Calculated properties

Q: What does HSE06 ΔSCF on r2SCAN+rVV10 geometries give for an F atom (in F2Ge; bonded to Ge; one of 2 alike) of the adsorbed product of the step O-H* + O-GeF3* → (O)2GeF2* + HF (earlier: GeF4 binds at O-H and loses F as HF) on amorphous SiO2 with 4.1 OH per nm² (coverage 0.69 per nm²) (remark: its lab check passed, but had no case like this; one small patch, and a learned potential made the glass; the surface is metastable, as it has a lower form; the product may have lower forms)?
A: The core-level F 1s binding energy (from the vacuum level of the adsorbate-free surface, calibrated to one measured line) is 692.78 eV.

Q: What does r2SCAN meta-GGA give for an In atom (neighbours O at 2.05, 2.07 and 2.10 Å; H at 1.75 Å; nearest metal In at 3.40 Å; 1.75 Å from the defect) at interstitial H (charge -1; as H on metal; nearest metals In at 1.7 Å, In at 2.2 Å, In at 2.6 Å, In at 2.8 Å and In at 2.9 Å) in amorphous-phase In2O3 (remark: not checked against measurements; a learned potential made the glass; usually not the lowest form at this charge; without the cell's charged background, about 0.2 eV higher per unit of positive charge; with the core hole its sign may differ)?
A: The initial-state In 1s binding-energy shift (relative to its element's mean in the defect-free film) is 0.28 eV and the initial-state In 1s binding-energy shift (relative to the same atom without the defect) is -0.06 eV.